Compound  Space group  Theory  Magnetic moment [μB/atom]
Sr₃ZrOsO₇  I4mm, #107  r2SCAN+rVV10  0.16